When Sc4V2O9 (P-3c1) is calculated with HSE06 hybrid DFT, the calculated E_gap is 2.6 eV.

When KNa₂GdBr₆ (P2₁) is calculated with r2SCAN meta-GGA, the calculated E_gap is 3.5 eV.

We ran HSE06 hybrid DFT on ordered Mg₀.₁₂₅Zn₀.₈₇₅O (P3m1) and found that its calculated E_gap is 2.8 eV.

When MgIn₂N₂ (R3̄m) is calculated with r2SCAN+rVV10, the calculated E_gap is 0.6 eV.

We ran r2SCAN meta-GGA on Ba₃InCrO₆ (R3̄c) and found that its calculated E_gap is 2.4 eV.

We ran HSE06 hybrid DFT on Mg₂ZnTe₃ (Cmc2₁) and found that its calculated E_gap is 3.0 eV.

We ran r2SCAN meta-GGA on Ni₁₅ZnSi₂₄ (P3m1) and found that its calculated E_gap is 0.0 eV.

We ran revTPSS on Sr2Ag2Al (Fdd2) and found that its calculated E_gap is 0.0 eV.